We ran r2SCAN on ZrPdAl (P-62m) and found that its net moment is 0.00 μB/atom.

When Ga(NH3)F2 (P1) is calculated with r2SCAN+D4, the net moment is 0.00 μB/atom.

When TbScS2 (R-3m) is calculated with r2SCAN (remark: 4f levels left out), the computed band gap is 0.00 eV.

We ran r2SCAN on antiperovskite Sc3SnC and found that its density is 4.75 g/cm³, its energy above competing phases is -119 meV/atom and its states at Fermi level is 0.51 per eV per atom.

When ZnBr3Cl (C2/c) is calculated with r2SCAN+rVV10 (remark: without LO-TO splitting), the top optical phonon is 298 cm-1.

When Bi2HgSe2Cl4 (C2/m) is calculated with PBEsol (remark: without LO-TO splitting), the top optical phonon is 247 cm-1.

We ran r2SCAN on SrAlSiN3 (Cc) and found that its computed band gap is 3.87 eV.

When Li3Ni2Si2 (R-3m) is calculated with PBEsol, the phonon-limited resistivity at 300 K along the best direction is 7.05 μΩ cm, the ratio of the highest to the lowest resistivity by direction is 2.04, the phonon-limited resistivity at 77 K by Ziman's formula is 0.96 μΩ cm, the rise of the phonon-limited resistivity with temperature at 300 K is 0.40 % per K, the Drude lifetime of the electrons at 300 K is 17.9 fs and the plasma energy in PBEsol is 5.67 eV.